First-principles data

compound, symmetry, case, theory, volume [Å³/atom]
AgIn3Ni8, "R3m, no. 160", "biaxial ε_∥ = +1%, (10-10) plane", PET-OMat-S (machine-learned potential), 14